First-principles data

[PBEsol] Nb3VO8 (Pm, No. 6): net magnetization = 0.16 μB per atom
[MACE-MPA-0 (machine-learned potential)] SrLa2InN (P2/m, No. 10), Fe_In defect, 1 in 6: substitution energy E_sub = 3.00 eV
[HSE06+D3(BJ)] In3Ga3STe5 (Cm) (remark: doubtful: it includes the strain energy of another functional's geometry): formation energy from the elements = -0.41 eV atom⁻¹
[LDA] ZrCr2Al4 (I4/mmm, No. 139) (remark: doubtful: it includes the strain energy of another functional's geometry): formation energy from the elements = -0.24 eV atom⁻¹
[PET-OMat-S (machine-learned potential)] (100)-oriented SrRuFeGe2 surface (I-4m2, No. 119), 8.2 Å film: surface energy γ = 1.23 J/m²
[r²SCAN] MgLa3AlS7 (P63, No. 173), Sb_S defect (site 3 of 3), 1 in 14: lattice constant a = 10.33 Å, c-axis lattice parameter = 6.199 Å, mean separation between the doped site and its nearest neighbour (NN) = 2.684 Å, ΔV/V (per-atom volumes) = 1.788 %
[vdW-DF2] Na2Li2HfO4 (C2/m, No. 12): CBM effective mass = 0.57 mₑ
[r²SCAN] Ba2AuO2Cl (R-3m): lattice constant a = 4.318 Å, c-axis lattice parameter = 28.99 Å
[PET-OMat-S (machine-learned potential)] Mg2Co2Ge (C2/m, No. 12), Zn_Ge defect, 1 in 6: substitution energy E_sub = 0.65 eV
[r²SCAN] FeGa2Al6 (P-62m): mean atomic volume = 15.4 Å3/atom
[HSE06] (11-20)-oriented ZrV3C4 surface (R-3m, No. 166), 6.0 Å film (remark: doubtful: it includes the strain energy of another functional's geometry): surface energy γ = 2.89 J/m²
[MACE-MPA-0 (machine-learned potential)] Pd2Pt2Ni4Si3Ge (Pm, No. 6): polycrystalline shear wave velocity = 1.866 km/s, Debye characteristic temperature from elastic data = 266.7 K
[PBEsol] Sc2ZrN3 (P-3m1), (10-10) surface, 8.3 Å film: average DOS within approximately ±0.2 eV of the Fermi level = 0.328 states/eV per atom
[HSE06] ZnAl2SnO6 (R3), neutral Zn-on-Al antisite (site 2 of 2), 40-atom cell: computed max. energy gap near EF = 4.202 eV, computed E_LUMO − E_HOMO = 0.000 eV, total magnetization of the cell = 1 μ_B, maximum local spin moment = 0.136 μ_B
[r²SCAN] Al7As6Sb (R3m), neutral As vacancy (site 5 of 6), 42-atom cell, from the pure elements: ΔEf = 4.62 eV
[GW (G0W0@r²SCAN)] CaZrV2O8 (I-4m2): computed E_gap = 4.54 eV
[MACE-MPA-0 (machine-learned potential)] Th4CuAg3As4O4 (I-42m, No. 121): formation energy from the elements = -1.95 eV atom⁻¹
[HSE06] (100)-oriented SrLaCo surface (Cmcm, No. 63), 7.8 Å film: work function φ = 2.60 eV
[MEAM (force field)] (001)-oriented Co6Cu surface (C2/m, No. 12), 14.7 Å film: surface energy γ = 2.12 J/m²
[r²SCAN+SOC] Ni3AgCu2Sn2 (P-4m2), Zn substituting for Ag, 1 in 4: average DOS within approximately ±0.4 eV of the Fermi level = 0.487 states/eV per atom
[r²SCAN] chalcopyrite ZnSnP2, Er substituting for Sn, substituted fraction x = 1/8 (remark: doubtful: it includes the strain energy of another functional's geometry): substitution energy E_sub = -1.02 eV
[PBEsol] (100)-oriented PbSe2 surface (I4/mcm, No. 140), 6.4 Å film: computed E_gap = 0.00 eV
[r²SCAN] Mg2Hf3ZrIn2 (Fmmm, No. 69): mean atomic volume = 21.4 Å3/atom
[r²SCAN] MgZrCo2 (Fm-3m), (110) surface, 6.5 Å film: surface energy γ = 2.10 J/m²
[SG4] Bi4MoWO12 (Cm) (remark: doubtful): directional harmonic mean hole mass ⟨1/mh*⟩⁻¹ = 2.050 mₑ
[rev-vdW-DF2] Zr2NbIn, (110)-oriented film, about 12 Å thick, with Al for the outermost In: work function φ = 4.45 eV
[PBEsol] HfRh2Zn (Fm-3m, No. 225), neutral H_i defect, 32-atom cell: average DOS within approximately ±0.4 eV of the Fermi level = 0.334 states/eV per atom
[HSE06] (010)-oriented MgPb2SnSe4 surface (C2/m, No. 12), 6.3 Å film (remark: doubtful: the run may have ended in a false, metastable or unconverged electronic or spin state): computed E_gap = 0.00 eV
[r²SCAN] Cd2HgSSe2 (P3m1): lattice constant a = 4.288 Å, c-axis lattice parameter = 10.51 Å
[PBEsol] Zr2Zn2GaAl, (11-20)-oriented film, about 8 Å thick, with Mg for the outermost Al: average DOS within approximately ±0.2 eV of the Fermi level = 0.687 states/eV per atom
[HISS] Sr2ScZrO6 (P21/c): average DOS within approximately ±0.4 eV of the Fermi level = 0.656 states/eV per atom
[HSE06] Mn2ZrGe2, (100)-oriented film, about 8 Å thick (on the ordered crystal's own axes) (remark: doubtful): work function φ = 4.52 eV